Relaxed structures from a DFT study of these cases:
- the Mo-Ti pair (Mo on Cu's site and Ti on Cu's site) in Cu (Fm-3m); 108-site supercell
- Mo on Cu's site in Cu (Fm-3m); 108-site supercell
- Ti on Cu's site in Cu (Fm-3m); 108-site supercell

They can include metastable forms, forms that only their symmetry keeps from distorting, and reference structures, such as a clean host or a free molecule. Many lattices were held, and may come from another functional. Learned potentials proposed many of the starting structures, and made any amorphous part.

A supercell with Mo in place of Cu and Ti in place of Cu (106 Cu, 1 Mo and 1 Ti atoms), relaxed in r2SCAN:
108
Lattice="0 0 10.7158 10.7158 0 0 0 10.7158 0" pbc="T T T"
Cu 0.029 0.039 0
Cu 1.805 1.804 0
Cu 5.325 1.819 0
Cu 8.967 1.814 0
Cu 0.017 3.587 0
Cu 3.565 3.579 0
Cu 7.148 3.571 0
Cu 1.801 5.342 0
Cu 5.34 5.339 0
Cu 8.929 5.367 0
Cu 0.035 7.109 0
Cu 3.557 7.127 0
Cu 7.105 7.114 0
Cu 1.777 8.931 0
Cu 5.33 8.893 0
Ti 8.911 8.948 0
Cu 3.573 10.712 0
Mo 7.154 10.706 0
Cu 1.794 0.007 1.792
Cu 5.314 0.002 1.832
Cu 0.024 1.809 1.803
Cu 3.564 1.797 1.797
Cu 7.142 1.83 1.832
Cu 1.792 3.579 1.795
Cu 5.347 3.58 1.797
Cu 8.94 3.583 1.792
Cu 7.137 5.35 1.792
Cu 0.011 5.351 1.795
Cu 3.565 5.352 1.795
Cu 1.793 7.133 1.795
Cu 5.334 7.12 1.803
Cu 8.936 7.102 1.827
Cu 0.042 8.923 1.827
Cu 3.561 8.92 1.792
Cu 8.973 0.044 1.868
Cu 7.1 8.886 1.868
Cu 0.023 0.008 3.598
Cu 3.553 0.004 3.592
Cu 7.133 0.011 3.584
Cu 1.793 1.797 3.581
Cu 5.344 1.8 3.583
Cu 8.94 1.813 3.603
Cu 0.011 3.58 3.581
Cu 3.567 3.576 3.579
Cu 7.14 3.591 3.592
Cu 8.936 5.339 3.594
Cu 1.79 5.354 3.578
Cu 5.347 5.351 3.581
Cu 0.012 7.132 3.582
Cu 3.564 7.133 3.581
Cu 7.136 7.121 3.598
Cu 1.805 8.924 3.594
Cu 5.331 8.919 3.603
Cu 8.941 8.919 3.578
Cu 1.789 0.005 5.358
Cu 5.348 0.006 5.358
Cu 0.014 1.798 5.358
Cu 3.568 1.795 5.358
Cu 7.138 1.796 5.358
Cu 1.79 3.577 5.358
Cu 5.349 3.576 5.358
Cu 8.936 3.578 5.358
Cu 0.009 5.355 5.358
Cu 3.567 5.354 5.358
Cu 7.139 5.355 5.358
Cu 1.789 7.135 5.358
Cu 5.346 7.13 5.358
Cu 8.936 7.136 5.358
Cu 0.007 8.924 5.358
Cu 3.566 8.924 5.358
Cu 7.145 8.929 5.358
Cu 8.931 10.714 5.358
Cu 0.023 0.008 7.118
Cu 3.553 0.004 7.124
Cu 7.133 0.011 7.132
Cu 1.793 1.797 7.135
Cu 5.344 1.8 7.133
Cu 8.94 1.813 7.113
Cu 0.011 3.58 7.135
Cu 3.567 3.576 7.137
Cu 7.14 3.591 7.124
Cu 8.936 5.339 7.122
Cu 1.79 5.354 7.137
Cu 5.347 5.351 7.135
Cu 0.012 7.132 7.134
Cu 3.564 7.133 7.135
Cu 7.136 7.121 7.118
Cu 1.805 8.924 7.122
Cu 5.331 8.919 7.113
Cu 8.941 8.919 7.138
Cu 8.973 0.044 8.847
Cu 7.1 8.886 8.847
Cu 1.794 0.007 8.924
Cu 5.314 0.002 8.884
Cu 0.024 1.809 8.913
Cu 3.564 1.797 8.919
Cu 7.142 1.83 8.884
Cu 1.792 3.579 8.921
Cu 5.347 3.58 8.919
Cu 8.94 3.583 8.924
Cu 7.137 5.35 8.924
Cu 0.011 5.351 8.921
Cu 3.565 5.352 8.921
Cu 1.793 7.133 8.921
Cu 5.334 7.12 8.913
Cu 8.936 7.102 8.889
Cu 0.042 8.923 8.889
Cu 3.561 8.92 8.924

A supercell with Mo in place of Cu and Ti in place of Cu (106 Cu, 1 Mo and 1 Ti atoms), relaxed in r2SCAN:
108
Lattice="0 0 10.7158 10.7158 0 0 0 10.7158 0" pbc="T T T"
Cu 0.007 0 0
Ti 3.56 0 0
Mo 7.157 0 0
Cu 1.753 1.819 0
Cu 5.357 1.847 0
Cu 8.966 1.822 0
Cu 3.559 3.579 0
Cu 7.158 3.589 0
Cu 10.714 3.604 0
Cu 1.787 5.358 0
Cu 5.356 5.358 0
Cu 8.93 5.358 0
Cu 3.559 7.137 0
Cu 7.158 7.127 0
Cu 10.714 7.112 0
Cu 1.753 8.897 0
Cu 5.357 8.869 0
Cu 8.966 8.894 0
Cu 1.753 0 1.819
Cu 5.357 0 1.847
Cu 8.966 0 1.822
Cu 0.002 1.801 1.801
Cu 3.556 1.826 1.826
Cu 7.158 1.826 1.826
Cu 1.776 3.586 1.797
Cu 5.356 3.592 1.801
Cu 8.941 3.588 1.799
Cu 0.001 5.358 1.796
Cu 3.565 5.358 1.789
Cu 7.149 5.358 1.791
Cu 1.776 7.129 1.797
Cu 5.356 7.123 1.801
Cu 8.941 7.128 1.799
Cu 0.002 8.915 1.801
Cu 3.556 8.89 1.826
Cu 7.158 8.89 1.826
Cu 3.559 0 3.579
Cu 7.158 0 3.589
Cu 10.714 0 3.604
Cu 1.776 1.797 3.586
Cu 5.356 1.801 3.592
Cu 8.941 1.799 3.588
Cu 0 3.581 3.581
Cu 3.568 3.591 3.591
Cu 7.147 3.588 3.588
Cu 1.782 5.358 3.58
Cu 5.357 5.358 3.581
Cu 8.934 5.358 3.58
Cu 0 7.135 3.581
Cu 3.568 7.125 3.591
Cu 7.147 7.127 3.588
Cu 1.776 8.918 3.586
Cu 5.356 8.914 3.592
Cu 8.941 8.917 3.588
Cu 1.787 0 5.358
Cu 5.356 0 5.358
Cu 8.93 0 5.358
Cu 0.001 1.796 5.358
Cu 3.565 1.789 5.358
Cu 7.149 1.791 5.358
Cu 1.782 3.58 5.358
Cu 5.357 3.581 5.358
Cu 8.934 3.58 5.358
Cu 0 5.358 5.358
Cu 3.567 5.358 5.358
Cu 7.148 5.358 5.358
Cu 1.782 7.136 5.358
Cu 5.357 7.135 5.358
Cu 8.934 7.135 5.358
Cu 0.001 8.92 5.358
Cu 3.565 8.927 5.358
Cu 7.149 8.925 5.358
Cu 3.559 0 7.137
Cu 7.158 0 7.127
Cu 10.714 0 7.112
Cu 1.776 1.797 7.129
Cu 5.356 1.801 7.123
Cu 8.941 1.799 7.128
Cu 0 3.581 7.135
Cu 3.568 3.591 7.125
Cu 7.147 3.588 7.127
Cu 1.782 5.358 7.136
Cu 5.357 5.358 7.135
Cu 8.934 5.358 7.135
Cu 0 7.135 7.135
Cu 3.568 7.125 7.125
Cu 7.147 7.127 7.127
Cu 1.776 8.918 7.129
Cu 5.356 8.914 7.123
Cu 8.941 8.917 7.128
Cu 1.753 0 8.897
Cu 5.357 0 8.869
Cu 8.966 0 8.894
Cu 0.002 1.801 8.915
Cu 3.556 1.826 8.89
Cu 7.158 1.826 8.89
Cu 1.776 3.586 8.918
Cu 5.356 3.592 8.914
Cu 8.941 3.588 8.917
Cu 0.001 5.358 8.92
Cu 3.565 5.358 8.927
Cu 7.149 5.358 8.925
Cu 1.776 7.129 8.918
Cu 5.356 7.123 8.914
Cu 8.941 7.128 8.917
Cu 0.002 8.915 8.915
Cu 3.556 8.89 8.89
Cu 7.158 8.89 8.89

A supercell with Mo in place of Cu and Ti in place of Cu (106 Cu, 1 Mo and 1 Ti atoms), relaxed in r2SCAN:
108
Lattice="0 0 10.7158 10.7158 0 0 0 10.7158 0" pbc="T T T"
Cu 1.803 1.789 0.016
Cu 5.315 1.819 0.01
Cu 8.964 1.82 0.001
Cu 0.02 3.592 0.007
Cu 3.558 3.591 0.005
Cu 7.137 3.582 0.009
Cu 1.79 5.362 0.005
Cu 5.351 5.362 0.005
Cu 8.933 5.375 0.016
Cu 0.019 7.13 0.005
Cu 3.558 7.13 0.004
Cu 7.139 7.138 0.006
Cu 1.79 8.923 0.005
Cu 5.322 8.893 0.003
Cu 8.963 8.887 0.01
Cu 0.01 10.709 0.009
Cu 3.566 10.711 0.006
Mo 7.137 10.709 0.011
Cu 0.013 1.796 1.796
Cu 3.563 1.795 1.792
Cu 7.142 1.818 1.818
Cu 1.791 3.583 1.79
Cu 5.343 3.59 1.796
Cu 8.939 3.585 1.796
Cu 0.011 5.363 1.79
Cu 3.566 5.363 1.791
Cu 7.139 5.363 1.79
Cu 1.791 7.138 1.791
Cu 5.344 7.133 1.796
Cu 8.939 7.135 1.792
Cu 0.018 8.915 1.796
Cu 3.561 8.916 1.796
Cu 7.139 8.888 1.822
Cu 1.791 10.711 1.79
Cu 5.316 10.711 1.822
Cu 8.962 10.714 1.818
Cu 1.805 1.791 3.559
Cu 5.332 1.796 3.566
Cu 8.939 1.795 3.586
Cu 0.013 3.585 3.565
Cu 3.566 3.583 3.572
Cu 7.135 3.593 3.578
Cu 1.79 5.362 3.57
Cu 5.348 5.363 3.574
Cu 8.935 5.377 3.559
Cu 0.011 7.138 3.572
Cu 3.567 7.139 3.575
Cu 7.139 7.127 3.584
Cu 1.791 8.92 3.574
Cu 5.344 8.916 3.58
Cu 8.94 8.904 3.566
Cu 0.021 10.707 3.578
Cu 3.555 10.711 3.584
Cu 7.135 10.707 3.564
Cu 0.038 1.792 5.325
Cu 7.113 1.789 5.329
Cu 1.795 3.584 5.349
Cu 5.341 3.586 5.349
Cu 8.936 3.609 5.325
Cu 0.012 5.367 5.349
Cu 0.014 8.913 5.349
Cu 8.933 10.685 5.329
Cu 3.566 1.792 5.357
Cu 3.567 5.363 5.353
Cu 7.137 5.364 5.353
Cu 1.791 7.139 5.353
Cu 5.348 7.138 5.354
Cu 8.936 7.138 5.357
Cu 3.566 8.92 5.354
Cu 7.136 8.916 5.35
Cu 1.792 10.709 5.353
Cu 5.344 10.708 5.35
Cu 3.556 -0.001 7.13
Cu 1.786 1.792 7.136
Cu 5.351 1.795 7.133
Ti 8.941 1.797 7.132
Cu 0.036 3.607 7.14
Cu 3.567 3.578 7.138
Cu 7.114 3.61 7.134
Cu 1.802 5.374 7.139
Cu 5.337 5.374 7.138
Cu 8.936 5.357 7.136
Cu 0.006 7.139 7.138
Cu 3.568 7.14 7.138
Cu 7.143 7.128 7.13
Cu 1.802 8.909 7.138
Cu 5.335 8.907 7.135
Cu 8.939 8.923 7.133
Cu 0.038 10.686 7.134
Cu 7.112 10.684 7.139
Cu 0.045 1.795 8.95
Cu 3.56 1.798 8.921
Cu 7.114 1.819 8.927
Cu 1.797 3.587 8.932
Cu 5.337 3.594 8.927
Cu 8.939 3.617 8.95
Cu 0.015 5.369 8.932
Cu 3.566 5.364 8.929
Cu 7.135 5.367 8.935
Cu 1.792 7.138 8.929
Cu 5.343 7.131 8.925
Cu 8.942 7.132 8.921
Cu 0.022 8.909 8.927
Cu 3.56 8.915 8.925
Cu 7.137 8.885 8.906
Cu 1.795 10.707 8.935
Cu 5.313 10.709 8.906
Cu 8.963 10.686 8.927
